Calculated properties

magnesium iodide [P6₃mc]; r²SCANh; calculated smallest direct gap: 5.023 eV
TaW₃Ag₂ [Cmmm]; HSE06 hybrid DFT; density of states within about 0.2 eV of the Fermi level: 0.502 states/eV per atom